AlMoWTa [F-43m, #216] / EAM (force field) / lowest zone-centre optic mode frequency (negative when imaginary): 148.6 cm^-1
TaHfC<sub>2</sub> [P4/mmm, #123] / TPSS / calculated band gap E<sub>g</sub>: 0.0 eV
KSnP [P63mc] / rSCAN / conduction-band effective mass: 0.34 m_e
cubic SrF2 [Fm-3m] / PET-MAD-S 1.6+D3(BJ) (machine-learned potential) / κ<sub>l</sub>,avg (300 K): 9.823 W m-1 K-1 / isotropic average of the lattice thermal conductivity tensor at room temperature in the absence of isotopic disorder: 9.838 W m-1 K-1 [observed: thermal conductivity = 8 W/(m K) (single crystal)]